Calculated properties

OsDyB4 (space group No. 55), 189Os Mössbauer spectrum by r2SCAN => Os quadrupole coupling constant 4.95 mm/s, principal component of the electric field gradient at the osmium site 6.95 ×10²¹ V/m², EFG asymmetry parameter η at the Os site 0.50
OsCr2TlO8 (space group No. 65), 189Os Mössbauer spectrum by r2SCAN => Os quadrupole coupling constant 16.48 mm/s, principal component of the electric field gradient at the osmium site 23.1 ×10²¹ V/m², EFG asymmetry parameter η at the Os site 0.32
OsCoCe (space group No. 74), 189Os Mössbauer spectrum by r2SCAN => Os quadrupole coupling constant -17.05 mm/s, principal component of the electric field gradient at the osmium site -23.9 ×10²¹ V/m², EFG asymmetry parameter η at the Os site 0.40
OsInBa2O6 (space group No. 225), 189Os Mössbauer spectrum by r2SCAN => Os quadrupole coupling constant 0.02 mm/s, principal component of the electric field gradient at the osmium site 0.025 ×10²¹ V/m², EFG asymmetry parameter η at the Os site 0.00
OsYCa2O6 (space group No. 14), 189Os Mössbauer spectrum by r2SCAN => Os quadrupole coupling constant -2.18 mm/s, principal component of the electric field gradient at the osmium site -3.06 ×10²¹ V/m², EFG asymmetry parameter η at the Os site 0.94
OsGd4Cl4 (space group No. 15), 189Os Mössbauer spectrum by r2SCAN+rVV10 => Os quadrupole coupling constant 10.26 mm/s, principal component of the electric field gradient at the osmium site 14.4 ×10²¹ V/m², EFG asymmetry parameter η at the Os site 0.12
OsRb2I2Br4 (space group No. 69), 189Os Mössbauer spectrum by r2SCAN+rVV10 => Os quadrupole coupling constant 23.17 mm/s, principal component of the electric field gradient at the osmium site 32.5 ×10²¹ V/m², EFG asymmetry parameter η at the Os site 0.09
Sc2OsZn (space group P4/mmm), 189Os Mössbauer spectrum by r2SCAN => Os quadrupole coupling constant 13.09 mm/s, principal component of the electric field gradient at the osmium site 18.4 ×10²¹ V/m², EFG asymmetry parameter η at the Os site 0.00
OsCl4 (space group No. 65), 189Os Mössbauer spectrum by r2SCAN+rVV10 => Os quadrupole coupling constant 3.50 mm/s, principal component of the electric field gradient at the osmium site 4.91 ×10²¹ V/m², EFG asymmetry parameter η at the Os site 0.42
OsRb6F12 (space group No. 148), 189Os Mössbauer spectrum by r2SCAN => Os quadrupole coupling constant 1.05 mm/s, principal component of the electric field gradient at the osmium site 1.47 ×10²¹ V/m², EFG asymmetry parameter η at the Os site 0.00
OsHoB4 (space group No. 55), 189Os Mössbauer spectrum by r2SCAN => Os quadrupole coupling constant 4.87 mm/s, principal component of the electric field gradient at the osmium site 6.84 ×10²¹ V/m², EFG asymmetry parameter η at the Os site 0.54
Os3Ba2KO12 (space group No. 166), 189Os Mössbauer spectrum by r2SCAN => Os quadrupole coupling constant -11.76 mm/s, principal component of the electric field gradient at the osmium site -16.5 ×10²¹ V/m², EFG asymmetry parameter η at the Os site 0.10
Os4Pr3Ge13 (space group No. 223), 189Os Mössbauer spectrum by r2SCAN => Os quadrupole coupling constant 4.29 mm/s, principal component of the electric field gradient at the osmium site 6.02 ×10²¹ V/m², EFG asymmetry parameter η at the Os site 0.00
Pb2OsO5(OH) (space group Cm), 189Os Mössbauer spectrum by r2SCAN => Os quadrupole coupling constant 19.76 mm/s, principal component of the electric field gradient at the osmium site 27.7 ×10²¹ V/m², EFG asymmetry parameter η at the Os site 0.95
Cs2OsBrCl5 (space group I4mm), 189Os Mössbauer spectrum by r2SCAN+rVV10 => Os quadrupole coupling constant 26.70 mm/s, principal component of the electric field gradient at the osmium site 37.5 ×10²¹ V/m², EFG asymmetry parameter η at the Os site 0.10
OsNa3Br8 (space group No. 21), 189Os Mössbauer spectrum by r2SCAN+rVV10 => Os quadrupole coupling constant -1.31 mm/s, principal component of the electric field gradient at the osmium site -1.84 ×10²¹ V/m², EFG asymmetry parameter η at the Os site 0.66
Cs2OsO5 (space group Fmm2), 189Os Mössbauer spectrum by r2SCAN+rVV10 => Os quadrupole coupling constant -29.82 mm/s, principal component of the electric field gradient at the osmium site -41.9 ×10²¹ V/m², EFG asymmetry parameter η at the Os site 0.60
K2OsN3O5Cl3 (space group No. 11), 189Os Mössbauer spectrum by r2SCAN => Os quadrupole coupling constant -3.46 mm/s, principal component of the electric field gradient at the osmium site -4.85 ×10²¹ V/m², EFG asymmetry parameter η at the Os site 0.00
OsLi4O5 (space group No. 87), 189Os Mössbauer spectrum by r2SCAN => Os quadrupole coupling constant 9.73 mm/s, principal component of the electric field gradient at the osmium site 13.7 ×10²¹ V/m², EFG asymmetry parameter η at the Os site 0.00
OsSi4As4 (space group P1), 189Os Mössbauer spectrum by r2SCAN => Os quadrupole coupling constant -2.92 mm/s, principal component of the electric field gradient at the osmium site -4.10 ×10²¹ V/m², EFG asymmetry parameter η at the Os site 0.75
Sr2CrOsO6 (space group R-3), 189Os Mössbauer spectrum by r2SCAN => Os quadrupole coupling constant 0.46 mm/s, principal component of the electric field gradient at the osmium site 0.65 ×10²¹ V/m², EFG asymmetry parameter η at the Os site 0.00
OsRuCsO6 (space group No. 74), 189Os Mössbauer spectrum by r2SCAN => Os quadrupole coupling constant -11.22 mm/s, principal component of the electric field gradient at the osmium site -15.7 ×10²¹ V/m², EFG asymmetry parameter η at the Os site 0.84
OsPbAg2Cl8 (space group No. 10), 189Os Mössbauer spectrum by r2SCAN+rVV10 => Os quadrupole coupling constant 11.39 mm/s, principal component of the electric field gradient at the osmium site 16.0 ×10²¹ V/m², EFG asymmetry parameter η at the Os site 0.79
ErOs2Si2 (space group I4/mmm), 189Os Mössbauer spectrum by r2SCAN => Os quadrupole coupling constant 12.80 mm/s, principal component of the electric field gradient at the osmium site 18.0 ×10²¹ V/m², EFG asymmetry parameter η at the Os site 0.00